- V2BiYO8 [#119]: PET-OMat-S (machine-learned potential) mean atomic volume 14.3 Å³ per atom
- Sn8In2CaSr [#12]: LDA mean atomic volume 27.0 Å³ per atom
- AlTaMoC [#187]: PBEsol lowest ω_opt(Γ) (< 0 if imaginary) 69.02 1/cm, phonon-limited basal-plane resistivity at 300 K 15.63 μΩ·cm, phonon resistivity ρph parallel to c at T = 300 K 65.62 μΩ·cm, electron-phonon mass enhancement parameter λ 0.337, electron MFP at 300 K 7.869 nm
- SnAu2Ni2Ag [#44]: HSE06 mean atomic volume 16.6 Å³ per atom
- Ag5Fe4 [#139]: MACE-MPA-0 (machine-learned potential) GH 29.56 GPa, Hill-averaged Young's modulus 80.16 GPa, elastic stiffness constant C11 137.9 GPa, elastic stiffness constant C12 52.02 GPa, elastic stiffness constant C13 87.40 GPa, elastic stiffness constant C33 103.9 GPa
- Hg2Zn4Se4TeS [#8]: PBEsol enthalpy of formation -0.45 eV atom⁻¹
- WP2 [Cmc21], +2% biaxial strain in the (100) plane, other dimensions held: HSEsol+SOC D(E) averaged from about 0.2 eV below to about 0.2 eV above EF 0.132 states/eV per atom, E_strained − E_unstrained 19.06 meV atom⁻¹, avg. in-plane stress (+ = tension) 10.19 GPa
- AuZr3 [#123]: LDA+SOC D(E) averaged from about 0.2 eV below to about 0.2 eV above EF 0.756 states/eV per atom, avg. Fermi velocity vF 2.788 10⁵ m/s
- InPdZrLi [#216], fixed LiTiPdIn cell: BLYP+SOC computed Eg^dir 0.900 eV
- KRb2Cl3 [#164]: HLE16 (remark: doubtful) hole conductivity effective mass (directional harmonic mean) 3.270 m_e
- Pt2Nb2Sr [#139]: r²SCAN+SOC mean atomic volume 21.7 Å³ per atom
- CdZn4S3Te2 [#1]: r2SCAN density 5.039 g/cm3, average nearest-neighbour interatomic distance 2.430 angstrom, a 5.774 angstrom, lattice constant b 7.022 angstrom, c lattice constant 7.050 angstrom, mean Zn–neighbor distance (4 nearest neighbors) 2.465 angstrom